- NiCu3Ga in Cmcm: r²SCAN calculated energy band gap 0.00 eV
- NaCeAu2P2 in P-3m1: r²SCAN shortest Au–P bond length 2.48 Å, shortest Ce–P bond length 3.08 Å, shortest Na–Au bond length 3.13 Å
- C8H10BLiO10 in P-1: r²SCAN+rVV10 C45 1.6 GPa, C46 1.3 GPa, C56 0.7 GPa
- C23H24Cl2CoN5O2P in P1: r²SCAN+rVV10 average partial charge on nitrogen by Bader partitioning -1.21 e, average partial charge on hydrogen by Bader partitioning 0.10 e, average partial charge on cobalt by Bader partitioning 1.30 e, average partial charge on carbon by Bader partitioning 0.14 e, average partial charge on phosphorus by Bader partitioning 3.39 e, average partial charge on oxygen by Bader partitioning -1.38 e
- TlMnPuBr6 in P-31c: r²SCAN+U+rVV10 formation energy per atom -1.46 eV atom⁻¹
- YSc2In in Immm: r²SCAN ε_2^inter(0.5 eV) 50, ε_2^inter(0.75 eV) 41, ε_2^inter(1 eV) 29, ε_2^inter(1.25 eV) 20, ε_2^inter(1.5 eV) 18, ε_2^inter(2 eV) 18
- MnRuIrSi in F-43m: r²SCAN electronic density of states at the Fermi level N(E_F) 0.36 per eV per atom
- CsPbPdF6 in Imma: r²SCAN shortest Pd–F bond length 1.96 Å, shortest Pb–F bond length 2.38 Å, shortest Cs–F bond length 2.93 Å